Simulation summary

At the DFT (PBEsol) level, TiAl3-type TaPd3 (remark: without LO-TO splitting) shows a highest zone-center phonon frequency of 218 cm-1.